Computed values

crystal	system	theory	result
unpassivated clean GaN(11-20) surface	neutral Y atom on Ga's site, periodic surface cell, 1.14 nm²	r2SCAN+rVV10	Y Bader charge, top atomic layer 2.03 e; QTAIM charge of the Y atom in the second atomic layer 2.01 e; q(Y) from Bader partitioning, layer 3 2.00 e; Bader charge of the Y atom in the fourth atomic layer 2.00 e; Bader charge of the Y atom in the fifth atomic layer 2.00 e
YF3(010) with an extra YF3 formula unit	added Y atom (originally bonded to 6 F) carrying 3 acac (the surface has 3 F fewer), 1.66 nm^2 surface supercell	r2SCAN+rVV10	Bader net atomic charge (NAC) of Y 2.35 e; total Bader charge of the ligands -2.24 e; outward movement of the Y atom 0.26 Å; shortest Y–surface bond length 2.28 Å; number of bonds still linking the Y atom to the surface 3